DFT results

We ran r2SCAN+rVV10 on Cu3AlGa2S6 in C2/m (remark: doubtful: it includes the strain energy of another functional's geometry) and found that its energy of mixing from CuGaS2 and CuAlS2 in the R-3m structure is 1.359 meV/atom.